Simulation summary

With GGA-PBE, we obtain for a neutral Si vacancy (next to 4 Si) in GeSi3 (R3m) (28-atom supercell under +1.5% (0001) biaxial strain ({111} of the parent cubic lattice)) an average outward movement of the atoms coordinating the defect site of -0.592 angstrom and a maximum host-atom displacement of 2.244 angstrom.